Simulation summary

PbZn5Se4Te2 in P3m1 was studied in HSE06, where its computed lowest direct bandgap equals 1.123 eV.
Within PBEsol, Li2BaCrO4 in I-42m (spin spiral with a rotation angle of 90°) is found to have a maximum local spin moment of 1.433 μ_B and an E − E(FM start) of -0.396 meV per Cr atom.
Within mBEEF, FePbTeO6 in P312 is found to have a maximum local spin moment of 1.704 μ_B.
CO2 in Pa-3 (at 0.5 GPa) was studied in HSE06+D3, where its computed bandgap equals 8.63 eV.
MnFeCo2Pb2 in Pmc2_1 was studied in PBEsol+DMFT, where its maximum long-time d-shell magnetic moment in the paramagnetic phase equals 3.442 μ_B and its largest instantaneous d-shell magnetic moment equals 3.603 μ_B.
PtSi in Pnma (on the lattice of PuSi) was studied in r²SCAN, where its near-Fermi-level density of states (DOS, window half-width ≈ 0.4 eV) equals 0.443 states/eV per atom.
CsTcF6 in R-3m (ε_biax = -1.5% in the (0001) plane) was studied in r²SCAN, where its ε⊥ (normal to the (0001) plane) equals 1.542 %.
ordered Pb3Si0.5Ge0.5O in P4/mmm was studied in PBEsol (remark: without LO-TO splitting), where its ω_max(Γ) equals 365 1/cm.
Within PET-OMat-S (machine-learned potential), Hf2CrN in P63/mmc (remark: not the ground state) is found to have a bulk modulus B0 of 132 GPa.
CaCdCu4O6 in Pmm2 was studied in MS-PBEl, where its near-Fermi-level density of states (DOS, window half-width ≈ 0.4 eV) equals 0.282 states/eV per atom.
Within GW (G₀W₀@r²SCAN), Be2Zn5S7 in R3m is found to have a computed bandgap of 3.96 eV.
Within HSE06+D3, carbon diselenide (CSe2) in P4_2/mnm (pressure: 1 GPa) is found to have a computed lowest direct bandgap of 2.809 eV.
ZrSiSe4 in I4_1/amd was studied in TASK, where its average electron effective mass equals 0.31 m_e.
Pr2Zr2O5S2 in I4/mmm (pressure: 5 GPa) was studied in PBEsol, where its maximum local spin moment equals 1.888 μ_B.
Within rev-vdW-DF2, CuHg2GaSe3S in Cm (Cm chemical order, 67% hetero-pairs) is found to have a computed bandgap of 0.00 eV.
Rb2AgCrI6 in P-3m1 (AFM stacking of FM (10-11) layers) was studied in PBEsol, where its net magnetic moment μ equals 0.00 μ_B/atom.
Within BEEF-vdW, CoNi3Sn2 in P-3m1 (-3.6% biaxial strain in the (0001) plane) is found to have a computed bandgap of 0.00 eV.
Ni3Si4 in C2/m was studied in SG4, where its near-Fermi-level density of states (DOS, window half-width ≈ 0.2 eV) equals 0.332 states/eV per atom.
Within HSE06, ordered SnSe0.5S1.5 in Pmc2_1 is found to have a near-Fermi-level density of states (DOS, window half-width ≈ 0.4 eV) of 0.035 states/eV per atom.
Within PBEsol, KPH in P1 is found to have a Voigt–Reuss–Hill shear modulus of 4.49 GPa, a Young's modulus (Voigt–Reuss–Hill average) of 11.82 GPa, a polycrystalline Poisson's ratio ν (Hill average) of 0.316, a longitudinal acoustic velocity (polycrystalline average) of 3.185 km s⁻¹ and an isotropic aggregate VS of 1.653 km s⁻¹.
Within PBEsol, ZnGaAlS4 in I-4 (pressure: 1 GPa) is found to have a lowest ω_opt(Γ) (< 0 if imaginary) of 104.9 1/cm, a direction-averaged optical dielectric constant of 5.852, an orientationally averaged refractive index in the long-wavelength limit of 2.419 and a ne − no of 0.022.
Within HSE06, Ag3AlGa2S6 in P31m (P31m chemical order, 33% hetero-pairs) is found to have a heat of formation of -0.58 eV per atom.
C2Cl16Si6 in P-1 was studied in PET-MAD-S 1.6+D3(BJ) (machine-learned potential), where its lowest ω_opt(Γ) (< 0 if imaginary) equals 30.97 1/cm.
Within PBEsol, InGa3Al4As8 in C2 (at 4.5 GPa) is found to have a mean atomic volume of 22.3 A^3/atom.
Within optB86b-vdW, epsilon-indium monoselenide in P-6m2 (remark: doubtful: it includes the strain energy of another functional's geometry) is found to have a heat of formation of -0.48 eV per atom. Experimentally, InSe (phase not stated) has a formation enthalpy of -120 kJ/mol.
NbIr2Al in Fm-3m was studied in BLYP, where its mean atomic volume equals 16.2 A^3/atom.
C2H4N2S2 in P2_1/c (pressure: 4 GPa) was studied in DD-r²SCANH, where its computed bandgap equals 3.78 eV.
CeY2In3 in P4/mmm was studied in PBEsol, where its elastic tensor component C12 equals 44.07 GPa, its elastic tensor component C13 equals 56.73 GPa, its elastic tensor component C33 equals 90.16 GPa, its elastic tensor component C44 equals 55.20 GPa, its polycrystalline Poisson's ratio ν (Hill average) equals 0.285 and its longitudinal acoustic velocity (polycrystalline average) equals 3.718 km s⁻¹.
Within r²SCAN+SOC, ZrSc5AlAs2 in Amm2 (remark: doubtful: it includes the strain energy of another functional's geometry) is found to have a heat of formation of -0.81 eV per atom.
ZrSnPtS6 in P3m1 (ε_biax = +1% in the (0001) plane) was studied in rev-vdW-DF2, where its computed bandgap equals 0.45 eV.
In5AlAs4Sb2 in Pmm2 (+5.4% [010]/[100] shear strain) was studied in HSE06, where its computed lowest direct bandgap equals 0.179 eV.
CoNiAl6 in P-6m2 was studied in r²SCAN, where its crystallographic density Dx equals 4.179 g/cm³, its average nearest-neighbor distance equals 2.417 Å, its length of lattice vector a equals 4.133 Å, its cell parameter along the c axis equals 7.507 Å and its average distance from the Ni site to its 11 nearest neighbors equals 2.591 Å.